Task: estimate the ωB97M-V/SMD//B3LYP-D4 with no outer waters result for aqueous [Ti(C6H11NO4)(OH)2] (distorted octahedral, singlet, ligand bound by 1 alcohol O, 1 alcohol OH, 1 amine N and 1 carboxyl O, protonated at coordinated alcohol O; ligand, in any protonation state: bicinate).
Answer: Ti charge in Knizia's intrinsic atomic orbital scheme 1.44 e, intrinsic atomic orbital charge on the bicinate ligand -0.65 e, ⟨q_IAO⟩ of the OH ligands -0.39 e and intrinsic atomic orbital (IAO) charge of the most positive hydrogen 0.425 e